r²SCAN+U gives perovskite KNiF$_{3}$ (Pm$\bar{3}$m) an atomic volume of 12.9 Å3/atom.